aluminum antimonide, Fe_i by r2SCAN+rVV10 with HSE06 band edges (remark: a lower state may be missing; such peaks were too low in GaN) -> luminescence peak if a centre of charge 0 captures a hole radiatively 0.77 eV
monoclinic hafnia, W_i by r2SCAN with HSE06 band edges (remark: a lower state may be missing; an unsure finite-size correction; such peaks were too low in GaN) -> luminescence peak if a centre of charge +2 captures a hole radiatively 2.17 eV
2H-molybdenum disulphide (P63/mmc), Fe_i by r2SCAN+rVV10 with HSE06 band edges (remark: a lower state may be missing; such peaks were too low in GaN) -> luminescence peak if a centre of charge 0 captures a hole radiatively 0.68 eV
cubic yttria, Zn_i by r2SCAN with HSE06 band edges (remark: a lower state may be missing; such peaks were too low in GaN) -> luminescence peak if a centre of charge 0 captures a hole radiatively 2.77 eV
rutile MgF2 (P42/mnm), Fe on Mg's site by r2SCAN with HSE06 band edges (remark: such peaks were too low in GaN; this method missed its lab check on levels) -> emission peak energy for radiative electron capture in charge state +1 3.38 eV
4H-silicon carbide (P63mc), Cr_i by r2SCAN with HSE06 band edges (remark: a lower state may be missing; such peaks were too low in GaN) -> emission peak energy for radiative electron capture in charge state +2 1.64 eV
alpha-silicon nitride (P31c), Cd_Si, on the 6c site with 4 N neighbours at a mean 1.73 Å by r2SCAN with HSE06 band edges + a polaron self-interaction correction (remark: a charge may not be stable; such peaks were too low in GaN) -> emission peak energy for radiative electron capture in charge state -1 3.53 eV
anatase titanium dioxide, Bi_Ti by r2SCAN with HSE06 band edges (remark: such peaks were too low in GaN; this method missed its lab check on levels) -> luminescence peak if a centre of charge -1 captures a hole radiatively 1.56 eV
ZrO2 (Pca21), Bi on Zr's site by r2SCAN with HSE06 band edges (remark: such peaks were too low in GaN; this method missed its lab check on levels) -> emission peak energy for radiative electron capture in charge state +1 2.49 eV
alpha-Ga2O3 (R-3c), Pb on Ga's site by r2SCAN with HSE06 band edges (remark: a charge may not be stable; such peaks were too low in GaN; this method missed its lab check on levels) -> luminescence peak if a centre of charge 0 captures a hole radiatively 2.41 eV
HfZrO4 (P-1), C on Zr's site, an ordered alloy by r2SCAN with HSE06 band edges (remark: a charge may not be stable; such peaks were too low in GaN) -> luminescence peak if a centre of charge -1 captures a hole radiatively 2.18 eV
bixbyite indium(III) oxide, Fe_i by r2SCAN with HSE06 band edges (remark: a lower state may be missing; an unsure finite-size correction; such peaks were too low in GaN) -> luminescence peak if a centre of charge +2 captures a hole radiatively 0.63 eV
Al7 In1 N8 (Cm), W_Al, an ordered alloy, on the 4b site with 4 N neighbours at a mean 1.90 Å by r2SCAN with HSE06 band edges (remark: such peaks were too low in GaN) -> luminescence peak if a centre of charge +1 captures a hole radiatively 1.54 eV
gallium nitride, Si_N by r2SCAN with HSE06 band edges (remark: such peaks were too low in GaN; this method missed its lab check on levels) -> luminescence peak if a centre of charge -1 captures a hole radiatively 1.36 eV
rhombohedral BTO, Ga_Ti by r2SCAN with HSE06 band edges + a polaron self-interaction correction (remark: a charge may not be stable; such peaks were too low in GaN; this method missed its lab check on levels) -> emission peak energy for radiative electron capture in charge state 0 2.55 eV
hafnium silicate (I41/amd), Nb_Hf by r2SCAN with HSE06 band edges (remark: such peaks were too low in GaN; this method missed its lab check on levels) -> luminescence peak if a centre of charge 0 captures a hole radiatively 3.09 eV
aluminum nitride, Mo_Al by r2SCAN with HSE06 band edges (remark: such peaks were too low in GaN) -> emission peak energy for radiative electron capture in charge state +2 3.04 eV
aluminum arsenide, Cu_Al by r2SCAN with HSE06 band edges + a polaron self-interaction correction (remark: such peaks were too low in GaN; this method missed its lab check on levels) -> emission peak energy for radiative electron capture in charge state -1 0.49 eV
silicon, Fe_i by r2SCAN with HSE06 band edges (remark: a lower state may be missing; such peaks were too low in GaN) -> emission peak energy for radiative electron capture in charge state +1 0.63 eV
zircon (ZrSiO4), Sc_Zr by r2SCAN with HSE06 band edges + a polaron self-interaction correction (remark: a charge may not be stable; such peaks were too low in GaN; this method missed its lab check on levels) -> emission peak energy for radiative electron capture in charge state 0 4.50 eV
Ge1 Si3 (P-4m2), Ni_Ge, an ordered alloy by r2SCAN with HSE06 band edges (remark: such peaks were too low in GaN; this method missed its lab check on levels) -> luminescence peak if a centre of charge -1 captures a hole radiatively 0.55 eV
indium gallium zinc oxide (R3m), As_i by r2SCAN with HSE06 band edges (remark: a lower state may be missing; such peaks were too low in GaN) -> luminescence peak if a centre of charge +1 captures a hole radiatively 1.28 eV
GeAsSe (Pnna), N on Se's site by r2SCAN+rVV10 with HSE06 band edges (remark: such peaks were too low in GaN; this method missed its lab check on levels) -> emission peak energy for radiative electron capture in charge state 0 1.21 eV
calcium fluoride (Fm-3m), Si_F by r2SCAN with HSE06 band edges (remark: an unsure finite-size correction; such peaks were too low in GaN) -> emission peak energy for radiative electron capture in charge state +5 2.26 eV